- amorphous In-Ga mixed oxide with a molar In-to-Ga ratio of 1:2, Ga atom (bonded to 4 O; to 5 O without the defect; 2.49 Å from the defect) at interstitial H (charge -1; as a hydroxyl; nearest metals Ga at 2.3 Å, Ga at 2.5 Å, Ga at 2.5 Å, Ga at 2.6 Å and In at 3.0 Å): LAK on r2SCAN geometries (remark: such values missed their lab check; a learned potential made the glass; metals trap two of the electrons, and in HSE06 such forms are almost never as stable as charge +1; includes a lasting rearrangement of the glass) C_Q (e²qQ/h) of ⁷¹Ga 21.3 MHz
- beta-silicon nitride, Ir at the Si position (Ir_{Si}), charge 0, spin 1/2, about Cs symmetry, nucleus: N with 2 Si at 1.71 Å and 1 Ir at 1.86 Å, 1.86 Å from the atom with the most spin: r2SCAN on HSE06 geometries (remark: in a test radical the isotropic part was over 25% off the all-electron value) isotropic hyperfine parameter A_iso of ¹⁴N 13.7 MHz, ¹⁴N dipolar HFCC A_dip (A∥ = A_iso + 2A_dip) 5.36 MHz
- α-Al2O3 (R-3c), Na on Al's site, charge 0, spin 1, about C1 symmetry, nucleus: Al with 6 O at 1.78 to 2.03 Å, 1.96 Å from the atom with the most spin, mean of 2 alike: PBEsol on HSE06 geometries (remark: the isotropic part lacks core polarization) ²⁷Al isotropic hyperfine coupling constant -6.39 MHz, ²⁷Al anisotropic hyperfine constant b (A∥ = a + 2b) 0.33 MHz
- Ru substituted at Al sites of the NiAl/bcc Ta (110)/(110) coincidence interface, interfacial solute density of one atom per 0.70 nm², 2:3 surface cells in coincidence at 0°, tantalum layer strained by 0.1% and 0.1%: DFT (r2SCAN) (remark: not checked against measurements; an idealized interface, with no sites tried inside the Ta; the conductor would break within itself first) free-surface segregation energy from a substitutional site in bulk NiAl, solute on the Ta fracture surface (negative if bound) 0.22 eV
- BN (boron nitride), N primary knock-on atom (PKA), hexagonal BN structure, bonded to 3 B, 192-atom cell at 0 K, at r2SCAN+rVV10's lattice, kicked about 3° off [-1010], 3° from pointing at a bonded neighbour, on a line that passes 0.1 Å from the B atom 1.4 Å ahead, one trajectory after a recoil of 88.7 eV: r2SCAN molecular dynamics E_pot(t = 291.76 fs) − E_pot(perfect crystal) 22.97 eV
- wurtzite aluminum nitride, Mg at the Al position paired with Ga at the Al position (Mg_{Al}–Ga_{Al}), charge 0, spin 1/2, about Cs symmetry, nucleus: N with 3 Al at 1.84 to 1.88 Å and 1 Mg at 1.99 Å, 3.31 Å from the atom with the most spin, mean of 2 alike: PBEsol on HSE06 geometries (remark: the sign means little, as η is near 1) C_Q(¹⁴N) 0.56 MHz
- inverse spinel zinc orthostannate (No. 91), Mg at the Sn position (Mg_{Sn}): hybrid DFT (HSE06) (remark: a charge may not be stable; the carriers may be the host's own) most positive stable charge 2 e
- amorphous In-Zn oxide (In:Zn = 1:2), O atom (neighbours Zn at 1.96 Å (which has 4 O), Zn at 1.98 Å (4 O), Zn at 2.01 Å (5 O), In at 2.12 Å (4 O); 3.17 Å from the defect) at an O vacancy with one H 2.0 Å away (charge 0; as H on metal; the missing O was bonded to 2 In and 2 Zn; the metals nearest to the vacant site are Zn at 1.9 Å, In at 2.0 Å, In at 2.2 Å, Zn at 3.0 Å and Zn at 3.3 Å): HSE06 on r2SCAN geometries (remark: not checked against measurements; a learned potential made the glass; it may ionize in a larger cell; this form is never the stable one in HSE06) isotropic hyperfine interaction constant of the ¹⁷O nucleus -45.1 MHz, smallest-magnitude principal value of the ¹⁷O hyperfine tensor -35.4 MHz, principal ¹⁷O hyperfine coupling constant of intermediate magnitude -35.4 MHz, principal ¹⁷O hyperfine coupling constant of largest magnitude -64.6 MHz
- Ir (iridium) (No. 225), [1-12]-oriented step edge on the (110) face, no reconstruction, monolayer-high, from the (5 3 -1) vicinal surface with 4.4 Å wide terraces: RPBE on rescaled PBEsol geometries (remark: the same calculation in r2SCAN+rVV10 missed its lab check) energy to form one repeat length of step edge 282 meV, formation energy per unit length of step edge 59.2 meV/Å
- InAs(110) (bare), band of the antisymmetric C-H stretch of CH3 bonded to N (2 modes per cell) at the reacting site after the step SiMe3(NMe2) → SiMe3* + NMe2*, supercell cross-section 1.6 nm²: rev-vdW-DF2 (remark: the product may have lower forms) mean harmonic wavenumber weighted by IR intensity 2958 cm^-1
- Nb(CH3)3Cl2* → Nb(CH3)3Cl* + Cl* on H-precovered, Si-terminated NbSi2(10-12) (9.8 H/nm²), cell cross-section 1.53 nm^2: harmonic transition-state theory on optB88-vdW//rev-vdW-DF2 (remark: the same calculation in rev-vdW-DF2 missed its lab check on clean surfaces' barriers; the layer rearranges into a higher form than its reference, and a lower one may exist; the saddle has no imaginary mode on a rigid slab; the surface itself rearranges; may be too fast, as any rise to the separated fragments isn't counted) decadic logarithm of the forward rate coefficient in s⁻¹ at 200 °C 8.5, decadic logarithm of the forward rate coefficient in s⁻¹ at 300 °C 9.4, decadic logarithm of the forward rate coefficient in s⁻¹ at 400 °C 10.0
- H_i near HfO2/In-terminated InP(001), 4.3 Å into the amorphous HfO2 from interface 1, the upper cation-terminated (001) face of InP against HfO2, bonded to 1 O at charge +1, bonded to 3 Hf at charge -1: DFT (r2SCAN) (remark: one site in one model; shallow levels aren't counted; includes a wider rearrangement of the stack) thermodynamically stable charge state for all Fermi levels in the InP gap 1 e